DFT results

MoCr2O9 (space group No. 65) | PBEsol | theoretical density 3.569 g/cm3 | ⟨dNN⟩ 1.807 Å | length of lattice vector a 6.970 Å | lattice parameter b 12.51 Å | lattice parameter c 3.671 Å | avg. NN distance at the Cr site (6 neighbors) 1.807 Å
VSi3C4 (space group P3m1) | PBE | theoretical density 3.502 g/cm3 | ⟨dNN⟩ 1.905 Å | length of lattice vector a 3.107 Å | lattice parameter c 10.40 Å | avg. NN distance at the V site (4 neighbors) 1.973 Å
Sr2IrO4 (distrontium iridium tetroxide) (space group No. 139) | PBE | theoretical density 7.181 g/cm3 | ⟨dNN⟩ 2.137 Å | length of lattice vector a 3.955 Å | lattice parameter c 12.76 Å | avg. NN distance at the Ir site (6 neighbors) 2.011 Å; vs experimental value: a = 3.89, c = 12.92 Å (K2MgF4 type)
Al2PtRh (space group No. 123) | PBE | theoretical density 10.34 g/cm3 | ⟨dNN⟩ 2.631 Å | length of lattice vector a 3.120 Å | lattice parameter c 5.807 Å | avg. NN distance at the Pt site (8 neighbors) 2.662 Å
Zn4Ni (space group No. 229) | PBEsol | theoretical density 6.612 g/cm3 | ⟨dNN⟩ 2.355 Å | length of lattice vector a 5.438 Å | avg. NN distance at the Zn site (2 neighbors) 2.355 Å
AuI (space group F-43m) | PBEsol | theoretical density 8.323 g/cm3 | ⟨dNN⟩ 2.758 Å | length of lattice vector a 6.370 Å | avg. NN distance at the Au site (4 neighbors) 2.758 Å; vs experimental value: AuI (P42/ncm): density 8.25 g/cm³ (293 K, pycnometry)
NiVGeSi (space group No. 31) | PBEsol | theoretical density 6.909 g/cm3 | ⟨dNN⟩ 2.413 Å | length of lattice vector a 4.012 Å | lattice parameter b 5.223 Å | lattice parameter c 4.826 Å | avg. NN distance at the V site (12 neighbors) 2.707 Å
L12 Fe3Ga (space group Pm-3m), spins alternating (111) planes | PBE | theoretical density 8.199 g/cm3 | ⟨dNN⟩ 2.523 Å